Computed values

bcc Mo(110) / C11b Re2Al(103) junction, listed from the bottom up, matched at 6:2 surface cells, strained by up to 2.8%, close-packed rows parallel by RPBE (remark: the same calculation in r2SCAN missed its lab check; an idealized interface) -> adhesion work of Re₂Al atop Mo 5.14 J/m2
the reaction CH3C(O)NCH* → CH3C(O)N* + CH* on Ni(111) by harmonic transition-state theory on rev-vdW-DF2 (remark: this method missed its lab check on barriers) -> log10 of the forward rate constant in s⁻¹ at 200 °C 3.6, log10 of the forward rate constant in s⁻¹ at 300 °C 5.3, log10 of the forward rate constant in s⁻¹ at 400 °C 6.4, log₁₀(k_−1/s⁻¹), reverse step, per site with θ = 1 for each reacting adsorbate, T = 300 °C 1.0
loss of one Br atom from adsorbed MoBr₄ to the Mo(110) surface, leaving MoBr₃* and Br*, at a nitrogen precoverage of 8.0 atoms per nm², 1.12 nm² cell by rev-vdW-DF2 (remark: this method missed its lab check on clean surfaces' barriers; an adsorbed state may be short-lived; the saddle has no imaginary mode on a rigid slab; the layer rearranges into a higher form than its reference, and a lower one may exist) -> reverse activation barrier from the separately adsorbed products 0.73 eV
(101) surface of α-cristobalite SiO₂ with a single-silanol density of 4.9 nm⁻², C atom (in C4H9AlO; bonded to 3 H and Al) of the adsorbed product of the step O-AlMe(OiPr)* + H → O-AlMe(OCMe2)* + H2 (earlier: AlMe2(OiPr) monomer binds at O-H and loses Me as CH4), coverage 0.61 per nm² by r2SCAN ΔSCF on r2SCAN+rVV10 geometries (remark: not checked against measurements; the product may have lower forms) -> C 1s binding energy shift relative to C bonded to 3 H and Al in gas-phase AlMe2(OiPr) -0.54 eV, initial-state part of the C 1s shift (relative to C bonded to 3 H and Al in gaseous AlMe2(OiPr)) 0.00 eV, final-state (screening) part of the C 1s shift (relative to C bonded to 3 H and Al in gaseous AlMe2(OiPr)) -0.54 eV